Calculated properties

crystal; system; method; remark; result
AlCp adsorbed on Al/Rh-terminated RhAl(110); -; detailed balance with unit sticking on rev-vdW-DF2; this method missed its lab check on binding energies; "log10(k_des/s⁻¹) at 200 °C -15.8; log10(k_des/s⁻¹) at 300 °C -10.2; log10(k_des/s⁻¹) at 400 °C -6.4"
wurtzite GaN containing 8.33 at.% iron relative to total cations; zero stress, one Ga44Fe4N48 special quasirandom structure (SQS), single-domain; r²SCAN+rVV10; this method missed its lab check; "piezoelectric coefficient d33 2.8 pm/V; piezoelectric coefficient d31 -1.5 pm/V; piezoelectric coefficient d15 -3.1 pm/V; effective thin-film piezoelectric constant d33,f, clamped in plane, along c 2.01 pm/V"
OH adlayer on the Si-terminated (10-11) surface of hexagonal MoSi2; in-plane cell area 1.07 nm²; optB88-vdW//rev-vdW-DF2; not checked against measurements; "mean energy of formation per adsorbate from H2O(g) and H2(g) at 0.9 per nm² -1.22 eV; mean energy of formation per adsorbate from H2O(g) and H2(g) at 9.4 per nm² -1.13 eV"
H/Ge(111) at a coverage of one H on every top-layer Ge atom; etch step (*Ge)SiI3 + I2(g) → *GeI + SiI4(g) (I2 breaking the last Si-Ge back bond), simulation cell of 1.25 nm²; RPBE//r²SCAN+rVV10; "r2SCAN+rVV10 missed its lab check on barriers; a lower path may exist"; "activation energy Ea with respect to the adsorbed reactant state 1.37 eV; transition state energy ETS referenced to the free reactants 1.52 eV; backward barrier from the surface-bound products 2.97 eV; maximum energy increase from any state to any later state along the reaction path, counting desorption 1.52 eV"
otherwise H-saturated Si(110) surface; band of the Si-H stretch of SiH bonded to Ge and two Si (one mode per cell) at the reacting site before the step GeH3* → GeH* + H2(g) (at two bonded surface atoms (Ge-GeH3 and Ge-H)), in-plane cell area of 1.3 nm²; r²SCAN+rVV10; -; "average bond length for the stretching mode 1.494 Å; k∥ (Cartesian, interatomic, along the bond) 15.9 eV/Å²"
bare TiN(100); "C atom (in C3H5O2; bonded to 2 O and C) of reacted EtCOOH (split into C3H5O2 (on Ti) and H (on Ti)), coverage 0.86 per nm²"; r²SCAN ΔSCF on r²SCAN+rVV10 geometries; "not checked against measurements; other products may be lower"; "C 1s CLS (reference: C bonded to 2 O and C in gas-phase C2H5CO2H, work function φ of the adsorbate-free surface added) -4.66 eV; initial-state part of the C 1s shift (relative to C bonded to 2 O and C in gaseous EtCOOH, after adding the adsorbate-free surface's work function) -0.74 eV; final-state (screening) part of the C 1s shift (relative to C bonded to 2 O and C in gaseous EtCOOH, after adding the adsorbate-free surface's work function) -3.92 eV"
Cu self-adatom on Cu(100) with 25 at.% Pd in the outermost layer; -; transition-state theory on r²SCAN+rVV10; "not checked against measurements; the added element's arrangement is assumed"; "per-path rate constant for hopping in the lowest-barrier direction at 25 °C 85 s⁻¹; per-path rate constant for hopping in the lowest-barrier direction at 100 °C 12000 s⁻¹; per-path rate constant for hopping in the lowest-barrier direction at 250 °C 3.2e+06 s⁻¹; per-path rate constant for hopping in the lowest-barrier direction at 400 °C 7.2e+07 s⁻¹"
SiH3(NMe2) adsorbed on bare monoclinic ZrO2(-111); coverage 0.75 per nm², intact; RPA+rSE@PBEsol//r²SCAN+rVV10; not checked against measurements; adsorption energy, defined as E(adsorbate/surface) − E(surface) − E(free adsorbate) -1.70 eV